Simulation summary

formula; space group; theory; bulk modulus [GPa]
Sr2MgAl; P4mm; HSE06; 22
Be3CdS7Zn3; #160; PET-OMAD-S (machine-learned potential); 79
Cd3Te5Zn2; #119; PET-MAD-S 1.6 (machine-learned potential); 41
CuPd; #187; r²SCAN; 173
AgBaFSe; #129; PBEsol; 56
N2TaY; #194; PBEsol; 264
Zr3Sc3Ru2Rh4; I4/mmm; MACE-MPA-0 (machine-learned potential); 153
TiZn4Zr; #47; PBEsol; 113
As3PdZr2; #115; PBEsol; 133
Ag4V; #12; PBEsol; 120
Cd2Hg2MgS5; #44; PBEsol; 60
I6LaNa2Rb; #146; PBEsol; 12
AuGeMn2; #123; PET-OMat-S (machine-learned potential); 74
LaRu2AsP; I4mm; PBEsol; 115
Pb3Pt4SiTi4; #25; PBEsol; 143
Al2As2GaSb; #156; PET-MAD-S 1.6 (machine-learned potential); 60
Al4S2SiSn; #82; PBEsol; 62
Al4CdO8Zn; #216; PET-OMAD-S (machine-learned potential); 191
Pd3MgCu2; P-3m1; MACE-MPA-0 (machine-learned potential); 122
CaRh2GaGe; I4mm; PET-OMat-S (machine-learned potential); 94
AlCu3; #47; r²SCAN; 149
AlAs2Ga2P; #119; PBEsol; 75
AgGaHg2S3Se; #8; PET-OMAD-S (machine-learned potential); 59
AuMoTi2; #225; HSE06; 185